Computed values

| formula | space group | case | theory | remark | result |
|---|---|---|---|---|---|
| GaV | Cmcm | - | r²SCAN | - | longest distance from V to its first shell of neighbours 2.883 Å |
| InVO4 | Cmcm | -0.8% uniaxial strain along [100] | r²SCAN | - | longest distance from V to its first shell of neighbours 1.770 Å; mean transverse strain 0.355 % |
| ZnV2O6 | Amm2 | at 4 GPa | r²SCAN | doubtful: the result may have an error that comes from the set-up or the analysis | longest distance from V to its first shell of neighbours 1.834 Å |
| B3V2 | Cmcm | - | r²SCAN | - | longest distance from V to its first shell of neighbours 2.352 Å |
| paramontroseite vanadium(IV) oxide | Pnma | ε_biax = -1% in the (001) plane | r²SCAN | - | longest distance from V to its first shell of neighbours 2.089 Å; strain normal to the (001) plane 0.851 % |
| SiV5 | Cmmm | - | r²SCAN | - | longest distance from V to its first shell of neighbours 3.123 Å |
| MgO3V | Cmcm | ε_biax = -0.8% in the (100) plane | HSE06 | - | longest distance from V to its first shell of neighbours 1.630 Å; strain normal to the (100) plane 0.396 % |
| Cs2FI3V | Immm | uniaxial [010] strain of +1% | HSE06 | - | longest distance from V to its first shell of neighbours 2.147 Å; mean transverse strain -0.194 % |
| vanadium(V) sulfide (V2S5) | P2_1/m | ε_biax = +0.5% in the (001) plane | r2SCAN+D3(BJ) | - | longest distance from V to its first shell of neighbours 2.627 Å; strain normal to the (001) plane -0.533 % |
| B4V3 | Immm | uniaxial [100] strain of +1% | r²SCAN | - | longest distance from V to its first shell of neighbours 2.345 Å; mean transverse strain -0.167 % |
| RhV | Cmmm | uniaxial [001] strain of +0.8% | r²SCAN | - | longest distance from V to its first shell of neighbours 2.810 Å; mean transverse strain -0.194 % |
| AsCa2O7V | Cm | uniaxial [100] strain of +0.5% | r²SCAN | - | longest distance from V to its first shell of neighbours 1.785 Å; mean transverse strain -0.172 % |
| F6LiV | C2/m | uniaxial [001] strain of +1.2% | r²SCAN | - | longest distance from V to its first shell of neighbours 1.780 Å; mean transverse strain -0.059 % |
| NbO5V | Pmn2_1 | ε_biax = +0.8% in the (001) plane | r²SCAN | - | longest distance from V to its first shell of neighbours 1.746 Å; strain normal to the (001) plane -0.647 % |
| copper(II) metavanadate (CuV2O6) | P-1 | uniaxial [001] strain of +1% | HSE06 | - | longest distance from V to its first shell of neighbours 1.982 Å; mean transverse strain -0.235 % |
| GaTaV | Imma | ε_biax = +0.5% in the (100) plane | r²SCAN | - | longest distance from V to its first shell of neighbours 2.539 Å; strain normal to the (100) plane -0.433 % |